{"compound": "EtOH adsorbed on Mo(110), with half a layer of O in threefold hollows (2×1)", "system": "molecular adsorbate, areal density 0.89 nm⁻²", "method": "vdW-DF2", "shortest bond from adsorbate O to surface Mo [angstrom]": 2.51}
{"compound": "acetylacetone (enol) adsorbed on bare β-Mo2N(001)", "system": "molecular adsorbate, areal density 0.69 nm⁻²", "method": "rev-vdW-DF2", "remark": "the surface is metastable, as it has a lower form", "shortest bond from adsorbate O to surface Mo [angstrom]": 2.08}